First-principles data

| Crystal | Symmetry | System | Functional | Remark | Result | experiment |
|---|---|---|---|---|---|---|
| 4H-SiC | - | defect pair of a N-for-C substitution and H in an interstitial position (N$_{\mathrm{C}}$–H$_{\mathrm{i}}$), 4H polytype, charge 0, on the C site with 4 Si at 1.89 Å, atom: N with 4 Si at 1.84 to 1.93 Å, part of the defect | r²SCAN | - | ground-state Bader charge of N -2.30 e | - |
| Co(0001) clean surface | - | reaction Cl* + SiMe3* → SiMe3Cl (ligand's removal by a reducing agent's fragment; following SiMe3Cl → SiMe3* + Cl*; the grafted Si is bonded to three Co of the surface), surface supercell of 0.84 nm² | r2SCAN+rVV10 | - | Bader charge of the reacting Si atom at the transition state 2.69 e; Bader charge of the reacting Cl atom at the transition state -0.69 e | - |
| wurtzite-structure GaN containing 16.7 at.% magnesium and 16.7 at.% hafnium relative to total cations | - | (0001) thin film under -2% biaxial strain, one quasirandom Ga$_{32}$Mg$_{8}$Hf$_{8}$N$_{48}$ supercell | GGA-PBEsol | not checked against measurements | thickness-mode electromechanical coupling coefficient kt² 3.3 % | - |
| benzotriazole adsorbed on bare Cu(111) | - | non-dissociative adsorption, θ = 1.14 nm⁻² | vdW-DF2 | the same calculation in r2SCAN+rVV10 missed its lab check | electronic adsorption energy ΔE$_{ads}$, exothermic negative -0.59 eV | - |
| the reaction RuO(cymene)* → RuO* + cymene* on Ru(10-15) | - | cymene: p-cymene | harmonic transition-state theory on optB88-vdW//rev-vdW-DF2 | the same calculation in rev-vdW-DF2 missed its lab check on barriers; a bond is so stretched that an adsorbate may be little more than its pieces; the path may not begin at the reactant's pose | log10(k$_{f}$/s⁻¹) at 200 °C 11.6; log10(k$_{f}$/s⁻¹) at 300 °C 11.9; log10(k$_{f}$/s⁻¹) at 400 °C 12.1 | - |
| clean α-Al$_{2}$O$_{3}$(0001) surface | - | ordered monolayer of the thiol C10H5F17S (R-SH → RS* + H*, R = 1H,1H,2H,2H-perfluorodecyl, H* on a surface anion), packing density 2.56 molecules/nm², 1 per supercell | rev-vdW-DF2 | not checked against measurements | ΔE$_{rxn}$ per molecule (vs uncoated surface + gas, negative if favourable) -2.34 eV; reaction energy per unit area relative to the uncoated surface and gas-phase molecules (negative = favorable) -6.0 eV/nm² | - |
| silanol-terminated SiO$_{2}$ (α-cristobalite, (101) face) with 4.9 single ≡Si–OH sites per nm² | - | C atom (in C4H11HfO3; bonded to 3 H and C; one of 2 alike) of the adsorbed product of the step O-Hf(OEt)3* + H2O → O-Hf(OH)(OEt)2* + EtOH (earlier: Hf(OEt)4 monomer binds at O-H and loses OEt as EtOH), coverage = 0.61/nm2 | PBEsol ΔSCF on r2SCAN+rVV10 geometries | its lab check passed, but had no case like this; the product may have lower forms | C 1s XPS binding energy referred to the vacuum level of the surface before adsorption and calibrated to a single measured peak 290.24 eV | - |
| otherwise bare amorphous HfO$_{2}$ slab carrying 5.0 adsorbed HF per nm² | - | cell area 1.20 nm² | r2SCAN+rVV10 | a rebuilt layer, which a real surface needn't reach; one patch of a glass that a learned potential made | ⟨q$_{Bader}$⟩, added H, CN_O = 1 0.63 e; r(H-O), average bond length for added H atoms bonded to 1 O 0.972 Å | - |
| product complex of the gas-phase reaction RuCp2 + SiH(NH2)3 → RuHCp + Si(NH2)3(cyclo[CHCHCHCHCH]) | - | singlet; second reactant: a molecular model of a hydride on nitride; surface modeled: silicon nitride | PW6B95-D3(BJ)//ωB97X-D3(BJ) | not checked against measurements | H(298 K) − ΣH(free reactants, 298 K) 90.8 kJ/mol | - |
| Ga1 N1 | - | Zr-for-Ga substitution (Zr$_{\mathrm{Ga}}$), +1 charge state, 1 × 10²⁰ defects per cm³, excluding scattering by free carriers, isotropic average | r2SCAN + T-matrix and Boltzmann transport | this method missed its lab check on dopants that give free carriers; the defect's scattering is probably a little low | κ$_{lat}$ at 300 K with boundary scattering (L = 20 nm) 18.4 W/m-K; κ$_{lat}$ at 300 K with boundary scattering (L = 100 nm) 45.6 W/m-K; κ$_{lat}$ at 300 K with boundary scattering (L = 1000 nm) 92.7 W/m-K | - |
| isolated system of one neutral scandium atom and one neutral bromine atom | - | lowest potential curve found, separated-atom asymptote set to zero | scalar-relativistic ωB97M-V | not checked against measurements | interaction energy at a separation of 2 Å -2.304 eV; interaction energy at a separation of 2.2 Å -3.584 eV | - |
| a-In–Ga–Zn–O with cation ratio In:Ga:Zn = 4:2:3 | - | O atom (of those within 4 Å) whose 1s level changes most at an O vacancy holding one H (charge -1; with two electrons trapped on metals) | r2SCAN ΔSCF | not checked against measurements; a learned potential made the glass; most sites may ionize in a larger cell; some sites include a lasting rearrangement of the glass; most sites are probably less stable than at charge +1 | site-to-site variation (1σ) in the O 1s core-level shift across 15 sites 0.55 eV | - |
| amorphous In-Ga-Zn oxide (In:Ga:Zn = 1:1:2) | - | Ga atom (with a share of the trapped electrons; neighbours O at 1.88, 1.90 and 1.91 Å; nearest metal Zn at 2.68 Å; 1.43 Å from the defect) at an O vacancy (charge 0; the missing O was bonded to 1 Ga and 3 Zn; nearest metals Ga at 1.4 Å, Zn at 1.7 Å, Zn at 2.0 Å, Zn at 2.2 Å and In at 2.9 Å) | r²SCAN | a learned potential made the glass | additional s electron count in the atom's sphere compared with its defect-free value 0.09 | - |
| gaseous FeOCl | - | name: chlorooxoiron | ωB97M-V without VV10//ωB97X-D3(BJ) | a ground state's spin is unsure | molecular dipole moment 0.46 D | - |
| interstitial H in amorphous In-Ga oxide (In:Ga = 1:1) | - | mean over sites | r²SCAN | a learned potential made the glass; not checked against measurements; in r2SCAN it would probably ionise first at some sites | lowest saddle-point energy relative to the initial site for one H hop between metals, q = -1 0.81 eV | - |
| a-In–Ga–Zn–O with cation ratio In:Ga:Zn = 1:3:6 | - | Zn atom (bonded to 4 O at 1.89 to 2.32 Å), sample 2, generated by quenching, no defect introduced | r²SCAN | such values missed their lab check; a learned potential made the glass | ⁶⁷Zn quadrupole coupling constant (C_Q) 34.6 MHz; η (EFG) 0.74 | - |
| gas-phase dissociation GeCl2(NMe2)2 → GeCl(NMe2)2 + Cl | - | - | r2SCAN-D4//ωB97X-D3(BJ) | not checked against measurements | bond dissociation energy D_0 3.91 eV | - |
| amorphous InGaZnO4 (cooled at 270 K/ps) | - | O atom (bonded to 2 In and 2 Ga; 3.27 Å from the defect) at an O vacancy holding two H (charge 0; as two H on metals; the missing O was bonded to 2 Ga and 1 Zn; nearest metals Zn at 1.8 Å, Ga at 2.0 Å, Ga at 2.2 Å, In at 3.6 Å and Zn at 3.7 Å) | HSE06 on r2SCAN geometries | such values missed their lab check; a learned potential made the glass; includes a lasting rearrangement of the glass | C_Q(¹⁷O) 1.51 MHz | - |
| clean RuAl(110) surface | - | I atom (bonded to Si, and to 2 Ru and Al of the surface; one of 2 alike) of intact adsorbed SiI4, coverage = 1.00/nm2 | r2SCAN on r2SCAN+rVV10 geometries | at best metastable, as a reacted form is lower | ground-state Bader charge of I -0.32 e; QTAIM charge of I in the presence of the core hole, including the hole's charge -0.04 e; number of electrons gained by the adsorbate on core-hole formation from Bader analysis, which overestimates the charge transfer 0.75 | - |
| B2 ScAl | Pm-3m | - | r²SCAN | - | lattice constant a 3.3703 Å | a = 3.45 Å (CsCl type, 298 K) |
| CH$_{2}$NCH$_{2}$ on the mixed hafnium/nitrogen-terminated HfN (100) surface | - | - | RPBE//rev-vdW-DF2 | the same calculation in rev-vdW-DF2 missed its lab check; the program warned about an electronic state | formation energy relative to CH$_{4}$(g), NH$_{3}$(g) and H$_{2}$(g) 2.78 eV | - |
| Ir(111) slab with a p(2×2) array of O adatoms in threefold fcc positions (¼ monolayer) | - | surface Ir atom (bonded to O and 9 Ir, and to I of the adsorbate; 1.2 Å below the adsorbate-free surface's top heavy atom; one of 2 alike) beside reacted SiH2I2 (split into HISi (on Ir and O), OH (with O from the slab, with no bond to the surface) and I (on Ir)), coverage = 0.98/nm2 | r2SCAN+rVV10 | other products may be lower | Ir-O bond distance 2.07 Å; Ir-Ir bond length (min) 2.65 Å; upper end of the Ir–Ir bond-length range 2.86 Å; length of the Ir-I bond to the adsorbed species 2.78 Å | - |
| aluminum-doped Hf$_{0.5}$Zr$_{0.5}$O$_{2}$ in the polar Pca2_1 phase, Al on 6.25% of cation sites with compensating V_O on 1.56% of O sites | - | in-plane lattice fixed to the polar phase's (111) plane at -1% biaxial strain, most stable orientation of this phase, one Hf$_{15}$Zr$_{15}$Al$_{2}$O$_{63}$ special quasirandom structure | HSE06 on r2SCAN+rVV10 geometries | not checked against measurements | highest occupied level relative to that of the polar Pca2_1 film, aligned at the anions 0.00 eV; conduction band edge relative to that of the polar Pca21 film, with levels aligned at the anions 0.00 eV | - |
| Pt5/Ag(111) | - | not reacted with the substrate | GGA-PBEsol | the same calculation in r2SCAN+rVV10 missed its lab check; a larger cell may hold a lower, longer shape; rests on an intact structure that is metastable against reacting with the surface | energy of the heaped or upright form less the flat-lying form 0.85 eV | - |
| Si2 W1 | I4/mmm | vacancy-mediated Mo diffusion, W-site substitutional–vacancy pair, vacancy also on the W site | RPBE on r2SCAN geometries | not checked against measurements; a structure wasn't relaxed in its final electronic state; an upper bound; activation energies built on it missed their lab check | E$_{m}$ in the (001) plane 6.60 eV; E$_{m}$ (3D), upper bound 9.24 eV; highest saddle-point energy for solute jumps, relative to the most stable solute–vacancy pair 6.48 eV | - |
| Ti(OtBu)4 adsorbed on bare C54-TiSi2(001) | - | non-dissociative adsorption, θ = 0.64 nm⁻² | r2SCAN+rVV10 | partly dissociated, with a bond stretched by over 18%; the thin slab distorts; the surface is metastable, as it has a lower form | deformation energy of the surface 0.77 eV; E$_{def}$(adsorbate) 4.63 eV; interaction energy (E$_{int}$) of the distorted fragments, adsorbate and surface -8.47 eV; nonlocal dispersion contribution to the adsorption energy -1.48 eV | - |
| B substituting for Si at the coincidence interface of Si-terminated CoSi2(111) with N-terminated WC-type TaN(0001) | - | one solute atom per 0.86 nm², matched at 7:12 surface cells, rotated by 10.9°, TaN strained by -2.2% and -2.2% | RPBE | the same calculation in r2SCAN missed its lab check; an idealized interface, with no sites tried inside the TaN; a lower structure may exist; the clean interface may be only metastable; the conductor would break within itself first; the fracture surfaces are metastable | Rice-Wang change in work of separation per solute atom, solute on the TaN fracture surface (negative if embrittling) -1.01 eV | - |
| isolated system of one neutral zinc atom and one neutral germanium atom | - | lowest electronic state found, classical scattering, repulsive part of the potential, Ge projectile on a stationary Zn target, lab-frame energy | scalar-relativistic r2SCAN | not checked against measurements | elastic stopping cross section at 211 eV 383 eV Å²; elastic stopping cross section at 633 eV 734 eV Å²; elastic stopping cross section at 2111 eV 1340 eV Å²; elastic stopping cross section at 6333 eV 2040 eV Å² | - |
| HMe-amd adsorbed on Rh(111) | - | HMe-amd: N,N'-dimethylacetamidine | rev-vdW-DF2 | - | change in zero-point energy upon adsorption 0.05 eV; q$_{ads}$ (Bader) -0.18 e; work function change upon adsorption at one adsorbate per 1.01 nm² -1.41 eV; upper end of the adsorbate's harmonic vibrational spectrum 3293 cm^-1 | - |
| gas-phase reaction Al(MeCp)I2 → Al(MeCp)I + I | - | - | RPBE//PBE0-D3(BJ) | not checked against measurements | enthalpy of reaction at 298 K 261.5 kJ/mol | - |
| gas-phase dissociative ionization e⁻ + InCpMe → InCp + CH3⁺ + 2 e⁻ | - | - | B2GP-PLYP-D3(BJ)//ωB97X-D3(BJ) | not checked against measurements | E$_{th}$ (thermochemical, 0 K) 9.86 eV | - |
| fluorinated monoclinic ZrO2(-111), with 18.0 F per nm² | - | ligand transfer F* + SiCl2(CH3)2 → Cl* + SiFCl(CH3)2, which hands Cl to a top Zr atom (originally bonded to 5 F and 3 O), 1.33 nm² cell | r2SCAN+rVV10 | this method missed its lab check on barriers; the starting site has a lower form; the surface is metastable, as it has a lower form | intrinsic activation energy (relative to the adsorbed reactant) 1.09 eV; transition-state energy relative to the separated reactants 0.54 eV; backward barrier from the adsorbed product state 1.03 eV | - |